First-principles data

## ZrVSb (I4/mmm), (001) surface, 14.3 Å film
r²SCAN results
⟨dNN⟩: 2.803 Å
slab thickness between the outermost nuclei: 11.36 Å
shortest interatomic distance d_min: 2.752 Å